| formula | space group | case | theory | remark | result |
|---|---|---|---|---|---|
| m-zirconia | - | gold-on-zirconium substitution (Au(Zr)), most favourable atomic arrangement for each defect charge | r2SCAN | not checked against measurements | minimum principal component of the elastic dipole tensor, charge state +1, Fermi level at the valence band maximum (positive for expansion) -8.9 eV; elastic dipole P_mid (intermediate eigenvalue, positive for outward expansion of the crystal), charge +1, EF = VBM 0.9 eV; largest principal elastic dipole component, q = +1, Fermi level referenced to and set at the VBM (positive sign for lattice dilation) 7.4 eV |
| beta-Si3N4 | P63/m | Ti on Si's site, in its lowest form at each charge | DD-r²SCAN | the supercell may bias an open shell's anisotropy; not checked against measurements | minimum principal component of the elastic dipole tensor, charge state -1, Fermi level at the valence band maximum (positive for expansion) 10.5 eV; elastic dipole P_mid (intermediate eigenvalue, positive for outward expansion of the crystal), charge -1, EF = VBM 17.0 eV; largest principal elastic dipole component, q = -1, Fermi level referenced to and set at the VBM (positive sign for lattice dilation) 22.7 eV |
| HZO | Pc, monoclinic | interstitial boron (B(i)), atomically ordered alloy, minimum-energy site along the migration pathway | HSE06 | a rival form or path lies close; not checked against measurements | minimum principal component of the elastic dipole tensor, charge state +3, Fermi level at the valence band maximum (positive for expansion) 1.6 eV; elastic dipole P_mid (intermediate eigenvalue, positive for outward expansion of the crystal), charge +3, EF = VBM 13.7 eV; largest principal elastic dipole component, q = +3, Fermi level referenced to and set at the VBM (positive sign for lattice dilation) 20.9 eV |
| wurtzite gallium nitride | P6_3mc, hexagonal | cadmium-on-gallium substitution (Cd(Ga)), most favourable atomic arrangement for each defect charge | DD-r²SCAN | not checked against measurements | algebraically smallest eigenvalue of Pij, the elastic dipole tensor, in the 0 charge state (positive if the crystal expands) 8.4 eV; second-largest principal component of the elastic dipole tensor for charge state 0 (positive if the defect expands the lattice) 12.9 eV; maximum eigenvalue of the elastic dipole tensor Pij for q = 0 (positive = expansive) 12.9 eV |
| IGZO | P2/m, monoclinic | zirconium-on-gallium substitution (Zr(Ga)), ordered cation sublattice, most stable configuration taken separately for each charge state | DD-r²SCAN | not checked against measurements | minimum principal component of the elastic dipole tensor, charge state +1, Fermi level at the valence band maximum (positive for expansion) 9.5 eV; elastic dipole P_mid (intermediate eigenvalue, positive for outward expansion of the crystal), charge +1, EF = VBM 9.5 eV; largest principal elastic dipole component, q = +1, Fermi level referenced to and set at the VBM (positive sign for lattice dilation) 18.1 eV |
| cubic diamond (carbon) | - | zinc on a lattice site (Zn(C)), most favourable atomic arrangement for each defect charge | r2SCAN | - | minimum principal component of the elastic dipole tensor, charge state -1, Fermi level at the valence band maximum (positive for expansion) 21.1 eV; elastic dipole P_mid (intermediate eigenvalue, positive for outward expansion of the crystal), charge -1, EF = VBM 32.8 eV; largest principal elastic dipole component, q = -1, Fermi level referenced to and set at the VBM (positive sign for lattice dilation) 32.8 eV |
| rutile tin dioxide | P4_2/mnm, tetragonal | fluorine–aluminum complex (F(O)–Al(Sn)), most favourable atomic arrangement for each defect charge | DD-r²SCAN | not checked against measurements | algebraically smallest eigenvalue of Pij, the elastic dipole tensor, in the 0 charge state (positive if the crystal expands) -16.4 eV; second-largest principal component of the elastic dipole tensor for charge state 0 (positive if the defect expands the lattice) -13.6 eV; maximum eigenvalue of the elastic dipole tensor Pij for q = 0 (positive = expansive) -0.8 eV |
| beta-gallium oxide | - | vacancy–nitrogen complex (V(O)–N(O)), most favourable atomic arrangement for each defect charge | DD-r²SCAN | not checked against measurements | minimum principal component of the elastic dipole tensor, charge state +1, Fermi level at the valence band maximum (positive for expansion) 6.6 eV; elastic dipole P_mid (intermediate eigenvalue, positive for outward expansion of the crystal), charge +1, EF = VBM 7.1 eV; largest principal elastic dipole component, q = +1, Fermi level referenced to and set at the VBM (positive sign for lattice dilation) 13.6 eV |
| zinc-blende GaP | F-43m | Si on Ga's site next to interstitial H, in its lowest form at each charge | HSE06 | the pair may not be bound; not checked against measurements | minimum principal component of the elastic dipole tensor, charge state +2, Fermi level at the valence band maximum (positive for expansion) 3.2 eV; elastic dipole P_mid (intermediate eigenvalue, positive for outward expansion of the crystal), charge +2, EF = VBM 3.6 eV; largest principal elastic dipole component, q = +2, Fermi level referenced to and set at the VBM (positive sign for lattice dilation) 8.8 eV |
| 2H-aluminum nitride | - | vacancy–boron complex (V(Al)–B(Al)), most favourable atomic arrangement for each defect charge | DD-r²SCAN | not checked against measurements | minimum principal component of the elastic dipole tensor, charge state -2, Fermi level at the valence band maximum (positive for expansion) -20.4 eV; elastic dipole P_mid (intermediate eigenvalue, positive for outward expansion of the crystal), charge -2, EF = VBM 0.2 eV; largest principal elastic dipole component, q = -2, Fermi level referenced to and set at the VBM (positive sign for lattice dilation) 5.0 eV |
| copper | Fm-3m, cubic | gold–vacancy pair (V(Cu)–Au(Cu)), most stable configuration on the diffusion path | RPBE | a rival form or path lies close; the same calculation in PBEsol missed its lab check | P_min, lowest principal value of the elastic dipole tensor Pij (P > 0 for expansion) 1.2 eV; intermediate principal elastic dipole component (sign convention: positive = expansive) 2.4 eV; largest principal value of the elastic dipole tensor (positive for lattice expansion) 2.7 eV |
| 3C-silicon carbide | F-43m, cubic | oxygen-on-carbon substitution (O(C)), most favourable atomic arrangement for each defect charge | DD-r²SCAN | not checked against measurements | algebraically smallest eigenvalue of Pij, the elastic dipole tensor, in the 0 charge state (positive if the crystal expands) -3.3 eV; second-largest principal component of the elastic dipole tensor for charge state 0 (positive if the defect expands the lattice) -3.3 eV; maximum eigenvalue of the elastic dipole tensor Pij for q = 0 (positive = expansive) 9.9 eV |
| m-hafnium oxide | - | vacancy–silicon complex (V(O)–Si(Hf)), most favourable atomic arrangement for each defect charge | DD-r²SCAN | not checked against measurements | algebraically smallest eigenvalue of Pij, the elastic dipole tensor, in the 0 charge state (positive if the crystal expands) 0.0 eV; second-largest principal component of the elastic dipole tensor for charge state 0 (positive if the defect expands the lattice) 2.6 eV; maximum eigenvalue of the elastic dipole tensor Pij for q = 0 (positive = expansive) 6.6 eV |
| corundum (alumina) | - | interstitial platinum (Pt(i)), most favourable atomic arrangement for each defect charge | r2SCAN | not checked against measurements | algebraically smallest eigenvalue of Pij, the elastic dipole tensor, in the 0 charge state (positive if the crystal expands) 34.1 eV; second-largest principal component of the elastic dipole tensor for charge state 0 (positive if the defect expands the lattice) 37.0 eV; maximum eigenvalue of the elastic dipole tensor Pij for q = 0 (positive = expansive) 49.2 eV |
| alpha-quartz silica | - | scandium-on-silicon substitution (Sc(Si)), most favourable atomic arrangement for each defect charge | DD-r²SCAN | not checked against measurements | minimum principal component of the elastic dipole tensor, charge state -1, Fermi level at the valence band maximum (positive for expansion) 0.8 eV; elastic dipole P_mid (intermediate eigenvalue, positive for outward expansion of the crystal), charge -1, EF = VBM 4.5 eV; largest principal elastic dipole component, q = -1, Fermi level referenced to and set at the VBM (positive sign for lattice dilation) 10.5 eV |
| fluorite-type CoSi2 | Fm-3m | Pd on Co's site next to a vacancy of Co, in the lowest form on its migration path | RPBE | not checked against measurements | P_min, lowest principal value of the elastic dipole tensor Pij (P > 0 for expansion) 2.0 eV; intermediate principal elastic dipole component (sign convention: positive = expansive) 3.7 eV; largest principal value of the elastic dipole tensor (positive for lattice expansion) 4.3 eV |
| MgO | Fm-3m | vacancy of Mg, in its lowest form at each charge | DD-r²SCAN | the supercell may bias an open shell's anisotropy; not checked against measurements | algebraically smallest eigenvalue of Pij, the elastic dipole tensor, in the 0 charge state (positive if the crystal expands) 0.5 eV; second-largest principal component of the elastic dipole tensor for charge state 0 (positive if the defect expands the lattice) 4.4 eV; maximum eigenvalue of the elastic dipole tensor Pij for q = 0 (positive = expansive) 4.4 eV |
| bixbyite In2O3 | Ia-3 | F on O's site, in its lowest form at each charge | r2SCAN | not checked against measurements | minimum principal component of the elastic dipole tensor, charge state +1, Fermi level at the valence band maximum (positive for expansion) 1.3 eV; elastic dipole P_mid (intermediate eigenvalue, positive for outward expansion of the crystal), charge +1, EF = VBM 2.3 eV; largest principal elastic dipole component, q = +1, Fermi level referenced to and set at the VBM (positive sign for lattice dilation) 3.2 eV |
| zinc blende indium phosphide | F-43m, cubic | hydrogen–boron complex (H(i)–B(In)), most favourable atomic arrangement for each defect charge | DD-r²SCAN | - | minimum principal component of the elastic dipole tensor, charge state -1, Fermi level at the valence band maximum (positive for expansion) -14.5 eV; elastic dipole P_mid (intermediate eigenvalue, positive for outward expansion of the crystal), charge -1, EF = VBM -14.5 eV; largest principal elastic dipole component, q = -1, Fermi level referenced to and set at the VBM (positive sign for lattice dilation) -4.0 eV |
| diamond cubic Si | Fd-3m | B on Si's site next to interstitial Fe, in its lowest form at each charge | HSE06 | - | minimum principal component of the elastic dipole tensor, charge state +1, Fermi level at the valence band maximum (positive for expansion) -8.2 eV; elastic dipole P_mid (intermediate eigenvalue, positive for outward expansion of the crystal), charge +1, EF = VBM -4.7 eV; largest principal elastic dipole component, q = +1, Fermi level referenced to and set at the VBM (positive sign for lattice dilation) -4.5 eV |
| zinc blende gallium arsenide | - | vacancy–oxygen complex (V(Ga)–O(As)), most favourable atomic arrangement for each defect charge | HSE06 | - | minimum principal component of the elastic dipole tensor, charge state -1, Fermi level at the valence band maximum (positive for expansion) -20.2 eV; elastic dipole P_mid (intermediate eigenvalue, positive for outward expansion of the crystal), charge -1, EF = VBM -15.1 eV; largest principal elastic dipole component, q = -1, Fermi level referenced to and set at the VBM (positive sign for lattice dilation) -5.0 eV |
| zinc-blende SiGe | F-43m | Ga on Si's site next to Sb on Si's site, an ordered alloy, in its lowest form at each charge | HSE06 | not checked against measurements | algebraically smallest eigenvalue of Pij, the elastic dipole tensor, in the 0 charge state (positive if the crystal expands) 8.6 eV; second-largest principal component of the elastic dipole tensor for charge state 0 (positive if the defect expands the lattice) 8.8 eV; maximum eigenvalue of the elastic dipole tensor Pij for q = 0 (positive = expansive) 9.0 eV |
| quartz-type germanium dioxide | - | hafnium-on-germanium substitution (Hf(Ge)), most favourable atomic arrangement for each defect charge | DD-r²SCAN | not checked against measurements | algebraically smallest eigenvalue of Pij, the elastic dipole tensor, in the 0 charge state (positive if the crystal expands) 1.8 eV; second-largest principal component of the elastic dipole tensor for charge state 0 (positive if the defect expands the lattice) 4.5 eV; maximum eigenvalue of the elastic dipole tensor Pij for q = 0 (positive = expansive) 7.5 eV |
| zinc-blende ZnS | F-43m | vacancy of S next to interstitial H, in its lowest form at each charge | r2SCAN | the pair may not be bound; not checked against measurements | minimum principal component of the elastic dipole tensor, charge state +3, Fermi level at the valence band maximum (positive for expansion) 16.8 eV; elastic dipole P_mid (intermediate eigenvalue, positive for outward expansion of the crystal), charge +3, EF = VBM 18.4 eV; largest principal elastic dipole component, q = +3, Fermi level referenced to and set at the VBM (positive sign for lattice dilation) 19.0 eV |